Calculated properties

When a Bi-on-Se substitution (Bi_{Se}) in rhombohedral KAcSeTe (R3m) (1 in 7) is calculated with r²SCAN, the lattice constant a is 4.753 Å, the lattice constant c is 23.79 Å, the mean distance from the doped site to its 6 nearest neighbours is 3.475 Å and the change in volume per atom is 1.893 %.
We ran GGA-PBEsol on tetragonal RuCo2PtAl4 (P4/mmm) and found that its lattice constant a is 5.783 Å, its lattice constant c is 3.006 Å, its density is 8.622 g/cm³, its mean distance to the nearest neighbour is 2.515 Å and its mean distance from Pt to its 8 nearest neighbours is 2.582 Å.
When orthorhombic Ir2Co3Ag (Pmm2) is calculated with GGA-PBEsol, the lattice constant a is 2.652 Å, the lattice constant b is 3.641 Å, the lattice constant c is 7.943 Å, the density is 14.48 g/cm³, the mean distance to the nearest neighbour is 2.526 Å and the mean distance from Ag to its 12 nearest neighbours is 2.666 Å.
We ran r²SCAN on a Cl-on-Se substitution (Cl_{Se}) in tetragonal Pd5HgSe (P4/mmm) (1 in 4) and found that its lattice constant a is 4.033 Å, its lattice constant c is 7.159 Å, its mean distance from the doped site to its 8 nearest neighbours is 2.587 Å and its change in volume per atom is 0.362 %.
When trigonal SnP2O6F2 (P-3) is calculated with r2SCAN+D3(BJ), the lattice constant a is 5.028 Å and the lattice constant c is 6.606 Å.
As measured, Ti3Cu (P4/mmm) has a = 4.16, c = 3.59 Å (CuTi3 type). When tetragonal Ti3Cu (P4/mmm) is calculated with r²SCAN, the lattice constant a is 2.886 Å, the lattice constant c is 7.531 Å, the density is 5.482 g/cm³, the mean distance to the nearest neighbour is 2.735 Å and the shortest distance between two atoms is 2.692 Å.
When W substituting for Ta (next to 2 Ag, 7 Al, 3 Cu and 4 Ta) in Ta2AgCuAl2 (Pm) (1 in 12) is calculated with r²SCAN, the lattice constant a is 5.030 Å, the lattice constant b is 8.201 Å, the lattice constant c is 5.092 Å, the mean distance from the doped site to its 16 nearest neighbours is 2.982 Å and the change in volume per atom is -0.550 %.
When a Te-on-Se substitution (Te_{Se}) (next to 1 Y) in monoclinic Ba2YInSe5 (P2_1) (1 in 20) is calculated with r²SCAN, the lattice constant a is 4.299 Å, the lattice constant b is 13.51 Å, the lattice constant c is 9.765 Å, the mean distance from the doped site to its nearest neighbour is 2.994 Å and the change in volume per atom is 1.066 %.
When a Cu-on-Ni substitution (Cu_{Ni}) in hexagonal Mo4Ni3 (P6/mmm) (16.7% Cu) is calculated with r²SCAN, the lattice constant a is 4.743 Å, the lattice constant c is 4.802 Å, the mean distance from the doped site to its 4 nearest neighbours is 2.368 Å and the change in volume per atom is 0.625 %.
When monoclinic Cu2As2O7 (copper pyroarsenate) (C2/c) is calculated with HSE (remark: not the ground state), the lattice constant a is 7.468 Å, the lattice constant b is 8.236 Å and the lattice constant c is 9.869 Å.
When orthorhombic Sr2Pd5Au5 (Pmmm) is calculated with r²SCAN, the lattice constant a is 4.476 Å, the lattice constant b is 5.540 Å and the lattice constant c is 9.648 Å.
When a (001) film of Y5GeTe4 (about 9 Å thick) is calculated with GGA-PBEsol, the lattice constant a is 9.563 Å, the mean distance to the nearest neighbour is 2.895 Å and the height between the outermost atoms is 6.432 Å.